First-principles data

Q: What does hybrid DFT (HSE06) give for SmRhO3 (space group Pnma)?
A: The calculated electronic band gap is 2.40 eV.

Task: estimate the HSE06+D3(BJ) result for a nanosheet of MoReSe4 (space group Pmmn, orthorhombic) (2-layer).
Answer: calculated electronic band gap 0.00 eV

Task: estimate the DFT (r2SCAN) result for the (100) surface of ZrTi2In5 (space group I4/mmm) (6.4 Å film).
Answer: calculated electronic band gap 0.00 eV

Q: What does vdW-DF2 give for the (11-20) facet of Cd2ZnS2Te (space group P3m1, trigonal) (film 8.3 angstroms in thickness)?
A: The calculated electronic band gap is 1.15 eV.

Task: estimate the DFT (LDA) result for the (010) facet of TiMn2Pt3 (space group Cmmm, orthorhombic) (film 11.8 angstroms in thickness) (remark: not the ground state).
Answer: calculated electronic band gap 0.00 eV

Task: estimate the DFT (r2SCAN) result for Co2Pt4CuAl (space group Cm).
Answer: calculated electronic band gap 0.00 eV

Task: estimate the HISS result for the (100) facet of Cu2MnSiS4 (space group I-42m, tetragonal) (film 10.6 angstroms in thickness).
Answer: calculated electronic band gap 1.71 eV

Task: estimate the hybrid DFT (HSE06) result for Bi5As3Se12 (space group Pm, monoclinic).
Answer: calculated electronic band gap 1.24 eV

Task: estimate the hybrid DFT (HSE06) result for AlIn3AsSb3 (space group Cm, monoclinic).
Answer: calculated electronic band gap 0.65 eV

Task: estimate the hybrid DFT (HSE06) result for Na3Ba3SbBi2 (space group P-62m, hexagonal).
Answer: calculated electronic band gap 1.14 eV

Task: estimate the HSE12 result for Pb2SnTeSe2 (space group Cm, monoclinic).
Answer: calculated electronic band gap 0.71 eV

Task: estimate the M06-SX result for Ba4Mg4As3PO2 (space group Amm2, orthorhombic).
Answer: calculated electronic band gap 0.96 eV